Q: What does r2SCAN+rVV10 give for CsPO2S in P-1?
A: The energy separation ΔE to the next valence band is 0.00 eV.